Calculated properties

With DFT-PBEsol, we obtain for SrMg5P4 (space group #164) a computed bandgap energy of 1.11 eV.